{"compound": "cubic Laves phase Ni2Ca", "method": "r2SCAN meta-GGA", "distance between nearest nickel atoms [Å]": 2.52, "shortest Ca–Ni bond length [Å]": 2.95}
{"compound": "Ta2TiSi6", "space_group": "C222, orthorhombic", "method": "r2SCAN meta-GGA", "bare plasma frequency ω_pl [eV]": 3.84, "RMS Fermi velocity [×10⁵ m/s]": 6.26, "product of resistivity and mean free path [×10⁻¹⁶ Ω m²]": 23.3, "plasma frequency along the direction where it is lowest [eV]": 3.55, "largest principal plasma frequency [eV]": 4.25, "ρ × λ (best axis) [×10⁻¹⁶ Ω m²]": 22.0}
{"compound": "GdNpRu2", "space_group": "P4/mmm", "method": "r2SCAN meta-GGA", "total magnetic moment per atom [μ_B/atom]": 2.46}
{"compound": "zirconium phosphite", "space_group": "P-3m1, trigonal", "method": "r2SCAN+rVV10", "bulk modulus [GPa]": 45}
{"compound": "CeTlRb2Cl6", "space_group": "P21/c, monoclinic", "method": "HSE06 hybrid DFT", "theoretical VBM–CBM gap [eV]": 4.78}
{"compound": "RuCuO3", "space_group": "Im-3, cubic", "method": "r2SCAN+U", "total magnetic moment per atom [μ_B/atom]": 0.30}
{"compound": "InNi2Tb2", "space_group": "P4/mbm, tetragonal", "method": "r2SCAN meta-GGA", "E_form [eV/atom]": -0.53}
{"compound": "Sc3SBr7", "space_group": "P3m1, trigonal", "method": "r2SCAN+rVV10", "formation energy relative to the convex hull [meV atom⁻¹]": 23, "cohesive energy of the solid [eV/atom]": 4.34, "density [g/cm^3]": 3.90}
{"compound": "La6GeAs3S2", "space_group": "C2/m", "method": "r2SCAN+rVV10", "E_form [eV/atom]": -1.92}
{"compound": "Cu2Ca2BaGe2", "space_group": "R-3m, rhombohedral", "method": "r2SCAN meta-GGA", "⟨q_Bader⟩(Ba) [e]": 1.28, "⟨q_Bader⟩(Ca) [e]": 1.29, "⟨q_Bader⟩(Cu) [e]": -0.47, "⟨q_Bader⟩(Ge) [e]": -1.46}
{"compound": "CrCaAs2", "space_group": "R-3m, rhombohedral", "method": "r2SCAN meta-GGA", "imaginary part of the interband dielectric function at 0.5 eV": 27, "imaginary part of the interband dielectric function at 0.75 eV": 30, "imaginary part of the interband dielectric function at 1 eV": 13, "imaginary part of the interband dielectric function at 1.25 eV": 8.5, "imaginary part of the interband dielectric function at 1.5 eV": 7.5, "imaginary part of the interband dielectric function at 2 eV": 10}
{"compound": "Zn3Pd7", "space_group": "C2/m, monoclinic", "method": "r2SCAN meta-GGA", "electronic density of states at the Fermi level N(E_F) [per eV per atom]": 0.40}
{"compound": "MoRbO2F3", "space_group": "Imma, orthorhombic", "method": "r2SCAN meta-GGA", "m_e* [m0]": 4.20}
{"compound": "NpHCl2", "space_group": "P63/mmc", "method": "r2SCAN+rVV10", "E_form [eV/atom]": -1.89}
{"compound": "CaBi4Si3O13", "space_group": "P63", "method": "r2SCAN meta-GGA", "m_h* (ab plane) [m0]": 3.3, "hole effective mass along the c axis [m0]": 1.4}
{"compound": "CrRb2Br6", "space_group": "Fm-3m, cubic", "method": "r2SCAN+U+rVV10", "⟨q_Bader⟩(Rb) [e]": 0.86, "⟨q_Bader⟩(Cr) [e]": 1.48, "⟨q_Bader⟩(Br) [e]": -0.53}